Formula	Symmetry	Case	Functional	Computed band gap [eV]
BaAuIn2Ge	I4mm	with the lattice vectors of BaAuAl2Ge	DFT-LDA	0.00
InSeH	P1	-	GW (G₀W₀@HSE06)	2.66
ordered Cs0.25K0.25Na0.5C	Pmm2	-	HSE06 hybrid DFT	4.88
Zn2Sn2As3Sb	C2	-0.8% biaxial strain in the (001) plane	HSE06 hybrid DFT	0.51